With PBEsol, we obtain for In3BN4 (P-43m, no. 215) an electronic density of states near the Fermi level (within about 0.2 eV) of 0.045 states/eV per atom, a G_VRH of 79.84 GPa, a VRH Young's modulus of 207.6 GPa, a C11 of 245.3 GPa, a C12 of 136.8 GPa and a C44 of 103.4 GPa.

Calculations on Pd2CuSn4 (R-3m, no. 166) (+1.6% isotropic strain within the (10-10) plane) with HSE06 yield an electronic density of states near the Fermi level (within about 0.2 eV) of 0.293 states/eV per atom, a strain energy Es of 3.939 meV atom⁻¹ and an average in-plane stress (tensile positive) of 1.895 GPa.

With LDA, we obtain for Fe5SiAs (P4/mmm, no. 123) an electronic density of states near the Fermi level (within about 0.2 eV) of 1.402 states/eV per atom, a spin polarization ratio near the Fermi energy of -43.32 % and a highest spin moment of any atom of 2.160 μ_B.

Calculations on LaScNi2Sn2 (P-3m1, no. 164) with HSE06 yield an electronic density of states near the Fermi level (within about 0.2 eV) of 0.316 states/eV per atom, a G_VRH of 49.27 GPa, a VRH Young's modulus of 125.4 GPa, a C11 of 180.3 GPa, a C12 of 82.94 GPa and a C13 of 44.53 GPa.